Simulation summary

- wurtzite AlN (P63mc), Cd on Al's site, charge 0, spin 1/2, about C3v symmetry, nucleus: N with 3 Al at 1.83 to 1.87 Å and 1 Cd at 2.12 Å, 3.49 Å from the atom with the most spin, mean of 3 alike: r2SCAN on HSE06 geometries (remark: in a test radical the isotropic part was over 25% off the all-electron value) ¹⁴N isotropic hyperfine coupling constant 2.63 MHz, nitrogen-14 anisotropic hyperfine parameter (A∥ − a)/2 3.33 MHz
- θ-Al2O3, complex formed by a vacancy on the O sublattice and N on the O site, charge 0, spin 1/2, on the O site with 3 Al at a mean 1.83 Å and the O site with 4 Al at a mean 1.93 Å, about Cs symmetry, nucleus: N with 4 Al at 1.83 to 1.92 Å, part of the defect, 4.12 Å from the atom with the most spin: HSE06 (remark: this charge is never the stable one) ¹⁴N isotropic hyperfine coupling constant 10.5 MHz, nitrogen-14 anisotropic hyperfine parameter (A∥ − a)/2 1.99 MHz, ¹⁴N quadrupole coupling constant e²qQ/h 1.20 MHz, electric field gradient asymmetry parameter 0.63, Voronoi spin population of the atom 0.039 electrons, s-orbital spin population in the atom's PAW sphere 0.004 electrons
- zinc blende BN, complex formed by an interstitial H atom and an interstitial H atom, charge +1, spin 1/2, about C3v symmetry, nucleus: N with 1 H at 0.98 Å and 3 B at 1.54 Å, 3.71 Å from the atom with the most spin: HSE06 (remark: this charge is never the stable one) ¹⁴N isotropic hyperfine coupling constant 5.68 MHz, nitrogen-14 anisotropic hyperfine parameter (A∥ − a)/2 1.36 MHz, ¹⁴N quadrupole coupling constant e²qQ/h 1.54 MHz, electric field gradient asymmetry parameter 0.00, Voronoi spin population of the atom 0.018 electrons, s-orbital spin population in the atom's PAW sphere 0.002 electrons
- gallium nitride (GaN), complex formed by Mn on the Ga site and B on the Ga site, charge +2, spin 1, about Cs symmetry, nucleus: N with 1 Mn at 1.69 Å and 2 Ga at 2.00 Å, 1.69 Å from the atom with the most spin: DD-PBE0 on HSE06 geometries ¹⁴N isotropic hyperfine coupling constant -2.98 MHz, nitrogen-14 anisotropic hyperfine parameter (A∥ − a)/2 -1.78 MHz, ¹⁴N quadrupole coupling constant e²qQ/h 0.79 MHz, Voronoi spin population of the atom -0.038 electrons
- Si2N2O (Cmc21), complex formed by a N-on-O antisite defect and B on the Si site, charge 0, spin 1, about C1 symmetry, nucleus: N with 1 B at 1.55 Å and 2 Si at 1.72 to 1.73 Å, 2.53 Å from the atom with the most spin: HSE06 ¹⁴N isotropic hyperfine coupling constant 2.36 MHz, nitrogen-14 anisotropic hyperfine parameter (A∥ − a)/2 1.79 MHz, ¹⁴N quadrupole coupling constant e²qQ/h -2.15 MHz, electric field gradient asymmetry parameter 0.39, Voronoi spin population of the atom 0.059 electrons, s-orbital spin population in the atom's PAW sphere 0.003 electrons
- β-Si3N4 (P63/m), Al on Si's site next to Al on Si's site, charge -1, spin 1/2, about Cs symmetry, nucleus: N with 1 Si at 1.73 Å and 2 Al at 1.87 Å, with the most spin: DD-PBE0 on HSE06 geometries ¹⁴N isotropic hyperfine coupling constant 22.6 MHz, nitrogen-14 anisotropic hyperfine parameter (A∥ − a)/2 36.7 MHz, ¹⁴N quadrupole coupling constant e²qQ/h 5.06 MHz, Voronoi spin population of the atom 0.762 electrons